First-principles data

Crystal  Case  Theory  Remark  Result
amorphous In-Ga mixed oxide with a molar In-to-Ga ratio of 1:1  O atom (bonded to 2 In and 1 Ga; 2.80 Å from the defect) at interstitial H (charge -1; as H on metal; nearest metals Ga at 1.7 Å, In at 1.8 Å, Ga at 2.7 Å, In at 3.1 Å and Ga at 3.3 Å)  HSE06 on r2SCAN geometries  such values missed their lab check; a learned potential made the glass; usually not the lowest form at this charge; includes a lasting rearrangement of the glass  oxygen-17 quadrupolar coupling C_Q 5.39 MHz
amorphous In-Ga mixed oxide with a molar In-to-Ga ratio of 1:2  O atom (bonded to 1 In and 3 Ga at 1.85 to 2.50 Å), undefected host, quenched structure no. 3  HSE06 on r2SCAN geometries  such values missed their lab check; a learned potential made the glass; the sign means little, as η is near 1  oxygen-17 quadrupolar coupling C_Q -2.77 MHz
a-InGaZnO$_{4}$ at a low density of 5.53 g/cm³  O atom (bonded to 2 In, 1 Ga and 1 Zn; 2.85 Å from the defect) at interstitial H (charge -1; as H on metal; nearest metals Ga at 1.5 Å, Ga at 2.7 Å, Ga at 2.8 Å, Ga at 3.2 Å and Zn at 3.3 Å)  LAK on r2SCAN geometries  such values missed their lab check; a learned potential made the glass; usually not the lowest form at this charge; includes a lasting rearrangement of the glass  oxygen-17 quadrupolar coupling C_Q -1.94 MHz
amorphous Ga-Zn oxide (Ga:Zn = 2:1)  O atom (bonded to 3 Ga; 2.88 Å from the defect) at interstitial H (charge -1; as H on metal; nearest metals Ga at 1.6 Å, Ga at 3.3 Å, Ga at 3.4 Å, Ga at 3.5 Å and Ga at 3.5 Å)  HSE06 on r2SCAN geometries  such values missed their lab check; a learned potential made the glass; usually not the lowest form at this charge  oxygen-17 quadrupolar coupling C_Q 5.54 MHz
amorphous In-Zn mixed oxide with a molar In-to-Zn ratio of 2:1  O atom (bonded to 2 In and 2 Zn; 3.17 Å from the defect) at an O vacancy holding two H (charge 0; as two H on metals; the missing O was bonded to 4 In; nearest metals In at 1.7 Å, In at 2.4 Å, In at 2.4 Å, In at 2.8 Å and Zn at 3.7 Å)  HSE06 on r2SCAN geometries  such values missed their lab check; a learned potential made the glass; includes a lasting rearrangement of the glass  oxygen-17 quadrupolar coupling C_Q 1.99 MHz
amorphous 3:2:1 indium-gallium-zinc oxide  O atom (bonded to 2 In, 1 Ga and 1 Zn; to 1 In, 1 Ga and 1 Zn without the defect; 3.68 Å from the defect) at an O vacancy holding one H (charge -1; as H on metal; the missing O was bonded to 1 In, 1 Ga and 1 Zn; nearest metals Zn at 1.9 Å, Ga at 1.9 Å, In at 2.2 Å, Ga at 3.2 Å and In at 3.7 Å)  r2SCAN  such values missed their lab check; a learned potential made the glass; metals trap two of the electrons, and in HSE06 such forms are almost never as stable as charge +1  oxygen-17 quadrupolar coupling C_Q -2.84 MHz; asymmetry η$_{Q}$ of the quadrupole coupling tensor 0.81
amorphous In-Zn mixed oxide with a molar In-to-Zn ratio of 5:1  O atom (bonded to 1 In and 3 Zn; 2.88 Å from the defect) at an O vacancy holding one H (charge +1; as H on metal; the missing O was bonded to 2 In and 1 Zn; nearest metals Zn at 1.9 Å, In at 2.2 Å, In at 2.5 Å, Zn at 3.2 Å and In at 3.2 Å)  r2SCAN  such values missed their lab check; a learned potential made the glass; the sign means little, as η is near 1  oxygen-17 quadrupolar coupling C_Q -2.51 MHz; asymmetry η$_{Q}$ of the quadrupole coupling tensor 0.90
amorphous 2:3:1 indium-gallium-zinc oxide  O atom (bonded to 2 Ga and 1 Zn; 3.51 Å from the defect) at an O vacancy (charge +2; the missing O was bonded to 1 In, 1 Ga and 1 Zn; nearest metals Zn at 1.7 Å, Ga at 1.9 Å, In at 2.3 Å, Ga at 3.5 Å and Ga at 3.8 Å)  HSE06 on r2SCAN geometries  such values missed their lab check; a learned potential made the glass  oxygen-17 quadrupolar coupling C_Q 6.26 MHz